| crystal | space group | method | remark | calculated density [g/cm³] | observed |
|---|---|---|---|---|---|
| CuPtAsO₆ | No. 163 | r²SCAN | - | 7.82 | - |
| Ca₂GaBiAs | No. 11 | r²SCAN+rVV10 | - | 5.09 | - |
| Y₂In₉Sn | No. 123 | r²SCAN | elastically unstable | 7.28 | - |
| RhIn₆ | No. 123 | r²SCAN | elastically unstable | 7.84 | - |
| Cu3MgO4 | Pmm2 | r²SCAN | - | 5.80 | - |
| magnesium metal | No. 139 | r²SCAN | elastically unstable | 1.79 | Mg (HCP, P63/mmc): density 1.74 g/cm³ (298 K) |
| SrIrPdIn₂ | No. 129 | r²SCAN | elastically unstable | 8.92 | - |
| BiCuTeO₆ | No. 7 | r²SCAN | elastically unstable | 7.35 | - |
| La2Bi | I4/mmm | r²SCAN+rVV10 | - | 7.96 | - |
| AuRh(SO4)2 | C2/m | r²SCAN | - | 4.89 | - |
| CaCu₂O₄ | No. 141 | r²SCAN | elastically unstable | 4.20 | - |
| LaZn₂In | No. 51 | r²SCAN | elastically unstable | 7.16 | - |
| Ba₂SrRhO₆ | No. 225 | r²SCAN | - | 5.97 | - |
| Ti2O2(PO4) | C2/m | r²SCAN+U | - | 2.14 | - |
| moschelite (mercury(I) iodide) | No. 139 | r²SCAN+rVV10 | - | 7.74 | density 7.7 g/cm³ (tetragonal) |
| RbNa2NpO5 | Immm | r²SCAN | elastically unstable | 5.21 | - |